DFT results

Ga1 In1 S1 Se1 [P6₃mc], shear strain of +0.75% between the [1-100] and [0001] directions by HSE06+D3 → theoretical energy band gap 1.65 eV